{"formula": "perovskite BiRhO3", "case": "(001) surface plane, 10.6 Å film", "xc": "r2SCAN", "remark": "doubtful: the cells may differ in a second way, such as a distortion that only some of them made, so their differences needn't come from the stated change", "electron affinity [eV]": 4.31}
{"formula": "Na3LaCl6", "sg": "#148", "case": "(10-10) surface plane, 8.1 Å film", "xc": "r2SCAN+rVV10", "electron affinity [eV]": 3.03}
{"formula": "GeSi2", "sg": "P21/m", "case": "(010) surface, 7.8 Å film, hydrogen-capped", "xc": "HISS", "electron affinity [eV]": 3.06}
{"formula": "ZnBi2O4", "sg": "C2/m", "case": "(010) surface, 6.8 Å film", "xc": "HSE06", "electron affinity [eV]": 2.77}
{"formula": "RbAlO2", "sg": "I-42d", "case": "(110) surface, 7.9 Å film", "xc": "HSE12s", "electron affinity [eV]": 1.33}
{"formula": "CuHgSI", "sg": "Pna21", "case": "(010) surface, 4.2 Å film", "xc": "r2SCAN", "electron affinity [eV]": 3.68}
{"formula": "LiFeCl4", "sg": "#82", "case": "(100) surface plane, 8.4 Å film", "xc": "PBEsol", "electron affinity [eV]": 6.24}
{"formula": "FrAgS", "sg": "#63", "case": "(010) surface plane, 13.7 Å film", "xc": "r2SCAN", "electron affinity [eV]": 1.89}
{"formula": "Cu2InAlS4", "sg": "I-42m", "case": "(100) surface, 10.8 Å film", "xc": "r2SCAN", "electron affinity [eV]": 4.07}
{"formula": "FrAsH", "sg": "C2/m", "case": "(010) surface, 5.7 Å film", "xc": "HSEsol", "electron affinity [eV]": 0.86}
{"formula": "ordered BeSe0.5Te0.5", "sg": "#122", "case": "(110) surface plane, 9.5 Å film", "xc": "HSE03", "electron affinity [eV]": 3.60}
{"formula": "RbHgBr3", "sg": "C2/m", "case": "(001) surface, 10.2 Å film", "xc": "r2SCAN", "electron affinity [eV]": 3.76}
{"formula": "CaI2", "sg": "#166", "case": "nanosheet, 2 layers", "xc": "r2SCAN+rVV10", "electron affinity [eV]": 2.77}
{"formula": "LiLuTe2", "sg": "#164", "case": "(11-20) surface plane, 8.4 Å film", "xc": "HSE06", "electron affinity [eV]": 3.32}
{"formula": "Si2CGe", "sg": "#8", "case": "(010) surface plane, 10.0 Å film", "xc": "r2SCAN", "electron affinity [eV]": 4.24}
{"formula": "KAuTe2", "sg": "#127", "case": "(100) surface plane, 8.0 Å film", "xc": "r2SCAN", "electron affinity [eV]": 4.33}